MoF5(ads) → MoF4(ads) + F(ads) on Mo(110) at a B precoverage of 23.2 nm⁻², surface cell area 1.12 nm²; harmonic transition-state theory on rev-vdW-DF2 (remark: this method missed its lab check on clean surfaces' barriers; the saddle has no imaginary mode on a rigid slab); log10 of the reaction probability per collision from the gas (300 °C): 0.0
reaction Ru(tmm)(CO)3* → Ru(tmm)(CO)2* + CO* on Ru(0001) precovered with 7.5 H per nm², 1.59 nm² cell, tmm: trimethylenemethane; harmonic transition-state theory on RPBE//rev-vdW-DF2 (remark: no saddle, as the path falls straight to the products; may be too fast, as any rise to the separated fragments isn't counted); log10 of the reaction probability per collision from the gas (300 °C, if the layer doesn't block it): -0.1
the reaction BH3* → BH2* + H* on Rh(111) precovered with 7.0 Cl per nm², 1.01 nm² cell; harmonic transition-state theory on RPBE//rev-vdW-DF2 (remark: any barrier to entering the layer is left out); log10 of the reaction probability per collision from the gas (300 °C, if the layer doesn't block it): 0.0